KMn5O10 in P2_1/c by r²SCAN+U (remark: the magnetic order is undecided) => magnetic moment 1.00 μB/atom
CsHfF5 in Cmm2 by PBE0 => magnetic moment 0.00 μB/atom
YbScAs in I4/mmm by r²SCAN+rVV10 (remark: the magnetic order is undecided) => magnetic moment 0.23 μB/atom
NaNO in C2/m by HSE06 => magnetic moment 0.00 μB/atom